Computed values

| Compound | System | Method | Smallest-magnitude principal value of the ¹³C hyperfine tensor [MHz] | Intermediate-magnitude principal value of the ¹³C hyperfine tensor [MHz] | ¹³C hyperfine tensor eigenvalue with the largest absolute value [MHz] | Core contribution to A_iso(¹³C) [MHz] |
|---|---|---|---|---|---|---|
| cubic diamond (C) | In_C, charge +1, spin 1, about C3v symmetry, nucleus: C with 4 C at 1.52 to 1.55 Å, 2.28 Å from the atom with the most spin, mean of 6 alike | HSE06 | 8.74 | 8.89 | 17.2 | -2.74 |